Calculated properties

We ran r2SCAN+D3(BJ)+SOC on C6H4BCl3N2S (C2/m) (remark: doubtful) and found that its electron band mass is 4.83 m₀.

We ran r2SCAN+D3(BJ) on orthorhombic C12H8O4S4 (No. 20) (+1.2% biaxial strain in the (001) plane) and found that its electron band mass is 1.90 m₀.

When orthorhombic BaSe2Mo2O11 (No. 36) (+1.5% biaxial strain in the (010) plane) is calculated with DFT-r2SCAN, the electron band mass is 2.23 m₀.

We ran WC on monoclinic Pb5SnTe6 (No. 12) (remark: doubtful) and found that its electron band mass is 0.12 m₀.